crystal & space group & case & functional & remark & result & observed \\
\hline
alpha-quartz silicon(IV) oxide & - & - & HSE06, without spin-orbit coupling & - & calculated band gap in the photodiode 7.78 eV & - \\
barium metaantimonate & #162 & (0001) face & DFT (r2SCAN) & may be polar & surface energy 2.1 J/m² & - \\
HfZnAl2 & #63 & (130) face & DFT (r2SCAN) & - & surface energy 1.4 J/m² & - \\
wurtzite zinc monoxide & #186 & - & hybrid DFT (HSE06) & - & calculated least direct gap 2.53 eV & band gap = 3.2 eV (wurtzite) \\
Ti4Cd2O & #12 & - & DFT (r2SCAN) & - & density 6.37 g/cm³; energy above competing phases 97 meV/atom; cohesive energy 4.18 eV/atom; states at Fermi level 0.62 per eV per atom & - \\
cadmium aluminum oxide & #148 & (11-20) face & DFT (r2SCAN) & - & surface energy 1.2 J/m² & - \\
MgSb & P4/nmm & (101) surface & DFT (r2SCAN) & - & work function 4.3 eV & - \\
K4Bi2O5 & #2 & - & AMSET (on r²SCAN's bands) & - & mobility of electrons in the photodiode 2.2 cm²/(V s); mobility of holes in the photodiode 0.3 cm²/(V s) & - \\